First-principles data

Crystal & Space group & Method & Reflectance at 450 nm [%] & Reflectance at 550 nm [%] & Reflectance at 633 nm [%] & Reflectance at 650 nm [%] \\
\hline
hexagonal Zr₁₀Ga₃Sb₃ & P6̄2m, hexagonal & r²SCAN & 48 & 52 & 53 & 52 \\
orthorhombic Ta₅GaAlSn & Fmmm, orthorhombic & r²SCAN & 50 & 51 & 52 & 52 \\
Ca2Ni3Sn & R-3m & r²SCAN & 38 & 51 & 59 & 60 \\
orthorhombic ScAu₅Zn₆ & Immm, orthorhombic & r²SCAN & 69 & 73 & 70 & 70 \\